Task: estimate the DFT-r2SCAN result for monoclinic La$_2$RhGe$_2$ (C2/m).
Answer: heat of formation -0.9 eV per atom

Task: estimate the DFT-r2SCAN result for monoclinic Mg$_3$Pd$_2$Ga$_4$ (C2/m).
Answer: real part of the dielectric function at 633 nm -8.4 and imaginary part of the relative permittivity at 633 nm 24

Task: estimate the DFT-r2SCAN result for tetragonal La$_3$Al$_2$O$_7$ (I4/mmm).
Answer: unscreened Drude plasma energy 1.88 eV, lowest bare plasma energy over all polarisations 0.50 eV, lowest volume plasmon energy E$_p$ 0.78 eV, interband transition threshold 0.81 eV, width of the transparency window above the plasmon 0.03 eV and solar energy absorption of an opaque layer 81 %

Q: What does DFT-r2SCAN give for rhombohedral Ca$_4$Th$_3$UN$_8$ (R$\bar{3}$m)?
A: The Ca 3d projected DOS at the Fermi level (states/eV per Ca atom) is 0.29, the Th 6d projected DOS at the Fermi level (states/eV per Th atom) is 0.39, the Th 5f projected DOS at the Fermi level (states/eV per Th atom) is 0.071, the U 6d projected DOS at the Fermi level (states/eV per U atom) is 0.17, the U 5f projected DOS at the Fermi level (states/eV per U atom) is 1.79 and the N 2p projected DOS at the Fermi level (states/eV per N atom) is 0.033.

Task: estimate the DFT-r2SCAN result for orthorhombic Ba$_5$SrMg$_6$ (Immm).
Answer: D(E$_F$) 0.80 per eV per atom

Q: What does DFT-r2SCAN give for monoclinic Hf$_5$TiC$_5$ (C2/m)?
A: The atomic volume is 13 Å3/atom.

Task: estimate the r2SCAN + SOC result for triclinic C$_{16}$H$_{16}$O$_3$ (P$\bar{1}$).
Answer: E$_g$ (r2SCAN+SOC) 3.61 eV

Task: estimate the DFT-r2SCAN result for RhV2Se4 (C2/m).
Answer: V–Se nearest-neighbor distance 2.47 Å and Rh–Se nearest-neighbor distance 2.51 Å

Q: What does DFT-r2SCAN give for orthorhombic Mg$_3$Sn$_5$ (Cmmm)?
A: The density is 5.62 g cm⁻³.

Q: What does DFT-r2SCAN give for cubic Co$_3$GaN (Pm$\bar{3}$m)?
A: The small-sphere absorption in water over the 400–700 nm range is 14 μm²/μm³ and the small-sphere absorption in water over the 700–1350 nm range is 3.9 μm²/μm³.

Q: What does DFT-r2SCAN give for monoclinic K$_2$UO$_2$F$_4$ (C2/m)?
A: The electron effective mass along c is 26 mₑ.

Task: estimate the r2SCAN+U result for triclinic Ni$_2$Mn$_3$Sb(PO$_4$)$_6$ (P1).
Answer: m$_h$* at 21° from [10$\bar{1}$] 2.7 mₑ, m$_h$* at 21° from [1$\bar{1}$1] 2.9 mₑ and hole effective mass m$_h$* at 19° from [010] 4.3 mₑ